With PBEsol, we obtain for the La2Zn3Al6 (10-10) surface (No. 189) (20.1 Å thick) a workfunction of 3.76 eV.